Simulation summary

Q: What does r2SCAN give for a neutral V_Al center (site 1 of 2) in ordered CoGa₀.₂₅Al₀.₇₅ in Pmmm, No. 47 (32 atoms per supercell)?
A: The average outward displacement of the defect's nearest neighbors is -0.005 Å and the largest atomic shift in the host crystal is 0.048 Å.

Q: What does PBEsol give for yttrium niobium silicide (YNbSi) in P4/nmm, No. 129?
A: The N(E) within ~0.2 eV of EF is 1.029 states/eV per atom.

Q: What does PBEsol+D3(BJ) give for a Cu_Zn center in lithium zinc chloride (LiZnCl₃) in Cmc2₁, No. 36 (site fraction 1/6) (remark: doubtful: it includes the strain energy of another functional's geometry)?
A: The ΔE_sub is 2.5 eV.

Q: What does r2SCAN give for the (110) face of Hf-Mo-In compound Hf₂MoIn in P4/mmm, No. 123 (t_film = 9.7 Å)?
A: The WF is 4.6 eV.

Q: What does r2SCAN give for the (11-20) surface of NaRhSe2 in R-3m (3.8 Å film)?
A: The surface energy γ is 0.7 J m⁻².

Q: What does PBEsol give for the (100) YFe₂BSi surface in I4mm, No. 107 (t_film = 5.6 Å) (remark: doubtful)?
A: The spin polarization near the Fermi level is -35.75 %.

Task: estimate the MACE-MPA-0 (machine-learned potential) result for a Mg_Au center in A15 V₃Au (site fraction 1/8).
Answer: ΔE_sub 1.4 eV

Q: What does HISS give for a N_S center (site 4 of 7) in NbW₃S₇Te in P3m1, No. 156 (site fraction 1/21)?
A: The N(E) within ~0.4 eV of EF is 0.246 states/eV per atom.

Task: estimate the r2SCAN result for a neutral V_P center (next to 2 Al and 2 In) in ordered In₀.₅Al₀.₅P in Aem2, No. 39 (32 atoms per supercell, pure elements as reference).
Answer: formation energy E_f 3.6 eV

Q: What does r2SCAN give for the (100) MgLaNO surface in Pca2₁, No. 29 (t_film = 14.2 Å)?
A: The ionisation energy is 3.5 eV.

Q: What does HSE06 give for the (10-10) face of Mn-Cu-Ga compound MnCuGa in P-62m, No. 189 (t_film = 14.1 Å)?
A: The calculated band-gap energy is 0.0 eV.

Task: estimate the r2SCAN result for a neutral H interstitial in Cu2HgI4 in P-42m (28-atom cell).
Answer: net spin magnetization integrated over the cell 1 μ_B and maximum spin magnetic moment on a single atom 0.198 μ_B

Task: estimate the r²SCAN+SOC result for the (010) face of cesium gold copper selenide (Cs₂AuCuSe₂) in C2/m, No. 12 (t_film = 8.1 Å) (remark: doubtful: it includes the strain energy of another functional's geometry).
Answer: surface energy γ 0.3 J m⁻²

Task: estimate the r2SCAN result for the (11-20) face of scandium monoselenide (ScSe) in P6₃/mmc, No. 194 (t_film = 3.7 Å).
Answer: N(E) within ~0.4 eV of EF 0.669 states/eV per atom

Q: What does r2SCAN give for a Si_In center in ordered PdIn₀.₅Ga₀.₅ in P4/mmm, No. 123 (site fraction 1/8)?
A: The ΔE_sub is 1.1 eV.

Task: estimate the HISS result for a 2D sheet of BiSb₂GaSe₆ (remark: doubtful).
Answer: EA 4.7 eV

Q: What does r2SCAN give for As substituting for Bi in Pd2BiTe3 in P-3m1 (1 in 6)?
A: The N(E) within ~0.4 eV of EF is 0.458 states/eV per atom.

Q: What does PBEsol give for Ga substituting for Co (site 2 of 2) in Co2Si in Pnma (1 in 16)?
A: The lattice constant a is 4.872 Å, the lattice parameter b is 3.662 Å, the c lattice constant is 7.049 Å, the doped-site bond distance d_avg, averaged over the 13 nearest neighbours is 2.543 Å and the relative change in volume per atom is 2.226 %.

Q: What does r2SCAN give for Na₃Ba₃SbBi₂ in P-62m, No. 189?
A: The compression modulus is 26 GPa.

Task: estimate the SCAN result for an As_Sb center (next to 3 Se and 3 Te) in Sb₂Se₂Te in R3m, No. 160 (site fraction 1/14) (remark: doubtful: it includes the strain energy of another functional's geometry).
Answer: ΔE_sub 0.3 eV

Q: What does optPBE-vdW give for cobalt nickel germanide (Co₅Ni₂Ge₄) in P3m1, No. 156?
A: The N(E) within ~0.4 eV of EF is 0.912 states/eV per atom, the spin polarization near the Fermi level is -27.12 % and the maximum spin magnetic moment on a single atom is 1.269 μ_B.

Q: What does HSE12s give for cobalt aluminum germanide (Co₂Al₂Ge) in P-3m1, No. 164?
A: The N(E) within ~0.4 eV of EF is 0.457 states/eV per atom.

Q: What does PBEsol give for a neutral V_O center (site 2 of 2) in tritin tetroxide (Sn₃O₄) in Pbam, No. 55 (Sn-rich limit, 42-atom supercell)?
A: The formation energy E_f is 1.4 eV.

Q: What does HSE06 give for a Ti_Ga center in chalcopyrite AGSe in I-42d, No. 122 (site fraction 1/8) (remark: doubtful)?
A: The calculated largest eigenvalue gap in the neighborhood of the Fermi level is 1.450 eV.
As measured, undoped AgGaSe2 (chalcopyrite, I-42d) has a band gap of 1.8 eV (298 K).